Formula, Space group, Case, Theory, Remark, Result
ZrCuGe₂, "P4/nmm, tetragonal", He interstitial defect (Heᵢ), r2SCAN, in a cell of 16 atoms, binding energy of one added He atom -2.70 eV; volume that one added He atom takes up 7.9 Å³
Y₄Hf₅N₁₀, "Cm, monoclinic", He interstitial defect (Heᵢ), r2SCAN, -, binding energy of one added He atom -0.47 eV; volume that one added He atom takes up 1.2 Å³; change of the cell's net moment with one He atom added 0.00 μB
MgZnO2, Cmmm, interstitial He, SCAN, in a cell of 16 atoms, binding energy of one added He atom -0.89 eV; volume that one added He atom takes up 2.5 Å³
La₂Si₂O₇, "P2₁/m, monoclinic", He interstitial defect (Heᵢ), r2SCAN, -, binding energy of one added He atom -0.37 eV; volume that one added He atom takes up 2.0 Å³; change of the cell's net moment with one He atom added 0.00 μB
β-Si3N4, P63/m, interstitial He, r2SCAN, -, binding energy of one added He atom -0.46 eV; volume that one added He atom takes up 0.7 Å³; change of the cell's net moment with one He atom added 0.00 μB
Mg₂V₂O₇, "C2/m, monoclinic", He interstitial defect (Heᵢ), r2SCAN, -, binding energy of one added He atom -0.65 eV; volume that one added He atom takes up 3.1 Å³; change of the cell's net moment with one He atom added 0.00 μB
ScIr3Sn2, P6/mmm, interstitial He, r2SCAN, -, binding energy of one added He atom -0.47 eV; volume that one added He atom takes up 0.8 Å³; change of the cell's net moment with one He atom added 0.00 μB
Zr₄As₃, "I4̄3d, cubic", He interstitial defect (Heᵢ), r2SCAN, -, binding energy of one added He atom -2.78 eV; volume that one added He atom takes up 8.2 Å³; change of the cell's net moment with one He atom added 0.00 μB